DFT results

| formula | symmetry | system | method | remark | formation energy [eV/atom] | measured |
|---|---|---|---|---|---|---|
| ordered InP0.2As0.8 | R3m, No. 160 | - | WC | doubtful: it includes the strain energy of another functional's geometry | -0.20 | - |
| B2 FeCo | Pm-3m | - | MACE-MPA-0 (machine-learned potential) | - | -0.06 | - |
| Ge4SiTa3 | P-43m, No. 215 | - | rev-vdW-DF2 | - | 0.92 | - |
| HfN3Nb2 | P2/m, No. 10 | - | SCAN | doubtful: it includes the strain energy of another functional's geometry | -1.34 | - |
| C3NZr4 | R-3m, No. 166 | - | MACE-MPA-0 (machine-learned potential) | - | -1.13 | - |
| Sn3Si3C4Ge2 | P3m1 | - | r2SCAN+rVV10 | doubtful: it includes the strain energy of another functional's geometry | 0.34 | - |
| Be3Se4Zn | P3m1, No. 156 | - | revTPSS | doubtful: it includes the strain energy of another functional's geometry | -0.74 | - |
| Au2Si5Sn2V4 | C2/m, No. 12 | - | DFT-PBE | - | 0.01 | - |
| C2SiW | Pm, No. 6 | - | DFT-PBEsol | doubtful: it includes the strain energy of another functional's geometry | 0.33 | - |
| SnGeIn2Te5 | R3m | - | rev-vdW-DF2 | - | -0.23 | - |
| 4H-CSi | - | started as P63mc | DFT-PBEsol | doubtful: it includes the strain energy of another functional's geometry | -0.27 | formation enthalpy -66.6 kJ/mol (4H) |
| AlAs3GaIn3N2 | Cm, No. 8 | - | SevenNet-l3i5 (machine-learned potential) | - | -0.15 | - |
| GeF2 | P212121 | - | SevenNet-l3i5 (machine-learned potential) | doubtful: it includes the strain energy of another functional's geometry | -2.12 | formation enthalpy -157.3 kcal/mol (single crystal, 298 K, fluorine bomb calorimetry) |
| ordered Ge0.5Sn0.5O | P4/nmm, No. 129 | - | rev-vdW-DF2 | - | -1.32 | - |
| NbO5Ta | I4mm, No. 107 | - | DFT-r2SCAN | - | -2.82 | - |
| V3Ga | P63/mmc | - | SevenNet-0 (machine-learned potential) | - | -0.09 | - |